First-principles data

When a Hf atom (in H2HfO2; bonded to 2 O, and to 3 O of the surface) of the adsorbed product of the step O-H* + O-Hf(OH)3* → (O)2Hf(OH)2* + H2O (earlier: HfCl4 binds at O-H and loses Cl as HCl, then H2O replaces the grafted group's Cl with OH, releasing HCl (three times)) on hydroxylated α-Al2O3(0001), with 15.3 bridging OH per nm² (coverage 0.73 per nm²) is calculated with r2SCAN on r2SCAN+rVV10 geometries (remark: the product may have lower forms), the increase in the adsorbate's Bader electron population with the core hole (an overestimate of the charge transfer) is 0.55.